Calculated properties

PBEsol + Boltzmann transport gives ZrSi2-type Ge2Lu (remark: the same calculation in r2SCAN missed its lab check) an electron mean free path λ along a at 295 K, from the ρλ product and the phonon-limited resistivity of 6.84 nm, an EMFP at 295 K, ∥ b (ρλ product / phonon-limited resistivity) of 6.66 nm, an electron mean free path λ along c at 295 K, from the ρλ product and the phonon-limited resistivity of 7.14 nm, a current-weighted electron MFP along a at 295 K of 7.31 nm, a current-weighted electron mean free path along the b axis at 295 K of 7.14 nm and a λ_e along c (current-weighted, T = 295 K) of 7.50 nm.
r2SCAN predicts that a Zn atom (neighbours O at 1.94, 2.04, 2.06 and 2.16 Å; nearest metal Ga at 3.02 Å; 4.23 Å from the defect) at an O vacancy (charge +1; the missing O was bonded to 1 Ga and 2 Zn; nearest metals Ga at 1.6 Å, Zn at 1.7 Å, Zn at 2.6 Å, Ga at 3.0 Å and Zn at 3.7 Å) in amorphous oxide with a metal composition of In:Ga:Zn = 1:3:6 (remark: a learned potential made the glass; this form is never the stable one in HSE06) has a spin-up minus spin-down s-electron count in the atomic PAW sphere of 0.001 electrons, a l = 1 projected spin population in the atom's PAW augmentation sphere of 0.000 electrons and a d spin density integrated over the atom's PAW sphere of 0.003 electrons.